First-principles data

| Crystal | Space group | Case | Functional | Result |
|---|---|---|---|---|
| Li<sub>4</sub>OI<sub>2</sub> | I4/mmm, #139 | - | the RPA on parting layers (on PBEsol's orbitals, with r2SCAN+D4's spacing and relaxation) | exfoliation energy by the RPA 11.9 meV/Å² |
| Zr<sub>3</sub>HfO | R-3, #148 | - | DFT (r2SCAN) | volume 18.9 Å³/atom |
| lautite (CuAsS) | Pnma, #62 | (201) face, slab: large | DFT (r2SCAN) | adsorption energy of O by r2SCAN 0.597 eV |
| MgTa11Si24 | C2 | - | DFT (r2SCAN) | density 8.56 g/cm³; energy above competing phases 50 meV/atom; cohesive energy 5.97 eV/atom; states at Fermi level 0.25 per eV per atom |
| RhHf<sub>7</sub>P<sub>16</sub>O<sub>56</sub> | P1, #1 | - | hybrid DFT (HSE06) | theoretical band gap 1.80 eV |
| Pb3SnTe4 | R-3m | (01-15) surface | RPBE | adsorption energy of O by RPBE 1.62 eV; adsorption energy of CO by RPBE 0.00 eV; adsorption energy of O less that of CO by RPBE 1.62 eV |
| Ga16RhSn7O32 | Cm | (010) surface | DFT (r2SCAN) | surface energy 0.77 J/m2 |
| KGdTe2 | R-3m | - | r2SCAN+rVV10 | bulk modulus 31 GPa |
| SnNi<sub>3</sub> | P6<sub>3</sub>/mmc, #194 | (11-20) face, no spin | DFT-PBEsol | surface energy 1.87 J/m2 |
| V<sub>2</sub>B | I4/mcm, #140 | - | DFT (r2SCAN) | bulk modulus 255 GPa |
| Ag3BiSe3 | P-31m | (21-30) surface | r2SCAN+rVV10 | surface energy 0.37 J/m2 |
| LiGe<sub>3</sub>SbTe<sub>5</sub> | R3m, #160 | - | hybrid DFT (HSE06) | theoretical least direct gap 1.07 eV; theoretical band gap with spin-orbit coupling 0.66 eV |